VMn2 (space group I4/mmm) was studied in r2SCAN, where its formation energy from the elements equals 0.13 eV atom⁻¹.
Within r2SCAN, Si5Sn (space group P3m1) is found to have a formation energy from the elements of 0.11 eV atom⁻¹.
Within optB88-vdW, ordered ZnSn0.5Si0.5P2 (space group I-4) (remark: doubtful: it includes the strain energy of another functional's geometry) is found to have a formation energy from the elements of -0.26 eV atom⁻¹.
Within rVV10, Mo2Ru4Si3Ti3 (space group I4/mmm) (remark: doubtful: it includes the strain energy of another functional's geometry) is found to have a formation energy from the elements of -0.54 eV atom⁻¹.